Simulation summary

Compound & Space group & System & Theory & Remark & Conduction-band effective mass [m0] & experiment \\
\hline
Ta3N5 & Cmcm & +3% uniaxial strain along [001], other dimensions held & DFT (PBEsol) & - & 0.38 & - \\
Ba2Li4Sn2SeS5Te2 & Cm & - & vdW-DF & - & 0.49 & - \\
SnPt3S8 & C2/m & - & GFN1-xTB (tight binding) & doubtful & 0.49 & - \\
Lu2SSe2 & Immm & - & TASK & - & 0.42 & - \\
C8H8BrNO2 & P21 & under +2.25% shear between [100] and [010] & r2SCAN meta-GGA & - & 4.33 & - \\
ordered HfS1.5Se0.5 & Cm & - & rVV10 & - & 0.85 & - \\
KLi2LaCl6 & R3 & - & HSE06 hybrid DFT & doubtful & 4.51 & - \\
ICl3 & P-1 & at 1 GPa & r2SCAN+D3(BJ) & - & 0.54 & - \\
wolframite NiWO4 & - & 2 GPa & DFT (PBEsol) & doubtful: the gap is so narrow that the bands may be inverted & 0.83 & - \\
Cd7HgS6Se2 & P3m1 & - & TPSS & - & 0.09 & - \\
In3AsS3 & Cm & - & MGGAC & - & 0.19 & - \\
beta-CuCNS & P63mc & -4.5% uniaxial deformation along [11-20] & r2SCAN meta-GGA & - & 0.75 & - \\
15R-ZnS & R3m & +0.75% shear strain between [1-100] and [11-20] & r2SCAN meta-GGA & - & 0.20 & unstrained ZnS (phase not stated): electron mass = 0.28 m_e (300 K) \\
ordered Al0.6Ga0.4N & I-4m2 & - & r2SCAN meta-GGA & - & 0.28 & - \\
Pb4H8N2S2 & C2/c & - & r2SCAN+rVV10 & - & 0.58 & - \\
ordered Mg0.4Zn0.6O & Imm2 & -4.5% (001) biaxial strain, out-of-plane dimension fixed & DFT (PBEsol) & - & 0.26 & - \\